Calculated properties

* gaseous TaCl2(OMe)⁻, doublet, anion of: dichloro(methoxo)tantalum: ωB97X-D3(BJ) distance from central Ta to ligand Cl 2.380 Å, Ta-O internuclear distance 1.867 Å, Cl–Ta–Cl angle 100 °, narrowest Cl–Ta–O angle 129 °, maximum Cl–Ta–O valence angle 131 °